DFT results

compound  symmetry  case  functional  computed E_gap [eV]
Ag2AlGaS4  P3m1  1 + 1 superlattice  HSE06  1.95
ZrPtSi2  Cmcm  -  HSEsol  0.00
Sc4Mn4Si3Ge  Pm  -  HSEsol  0.00
YGaSi2  P4/mmm  -  HSE06  0.00